According to r2SCAN meta-GGA, a (112)-oriented Cs2PbGe surface (I41cd) (remark: may be polar) has a surface energy of 0.22 J/m². According to r2SCAN meta-GGA, MgZnCl4 (P21/c) has a shear modulus of 12 GPa and a Young's modulus of 29 GPa. According to r2SCAN meta-GGA, spinel MgRh2O4 has a density of 6.26 g/cm³, an energy above competing phases of -8 meV/atom and a cohesive energy of 4.92 eV/atom. At the r2SCAN meta-GGA level, Cs6Lu8O12(O2)3 (P-1) shows a static dielectric constant of 10.5.